At the vdW-DF2 level, the (110) surface of W5Mo [C2/m] (12.0 Å film) shows a theoretical electronic band gap of 0.00 eV.
At the MVS level, the (010) surface plane of orthorhombic Rh2Ta [No. 65] (17.9 Å film) shows a theoretical electronic band gap of 0.00 eV.
At the LDA level, rhombohedral NaClF2 [No. 166] shows a theoretical electronic band gap of 2.22 eV.
At the HSE12s level, a (001)-oriented film of Ru6Ti5As (about 13 Å thick (on the ordered crystal's own axes), with Hf for the outermost Ti) shows a theoretical electronic band gap of 0.00 eV.
According to PBEsol+DMFT, the (010) surface plane of orthorhombic Ga2CrSb2 [No. 72] (17.5 Å film) has a theoretical electronic band gap of 0.00 eV.
At the HSE06 level, Ag2Cu2Cd2SnGeSe8 [C2] shows a theoretical electronic band gap of 0.68 eV.
At the HSEsol level, a freestanding sheet of monoclinic CrAgO3F [No. 12] (1 layer) shows a theoretical electronic band gap of 3.33 eV.
According to HSE06, the (110) surface plane of cubic CoIrHfSc [No. 216] (9.0 Å film) has a theoretical electronic band gap of 0.00 eV.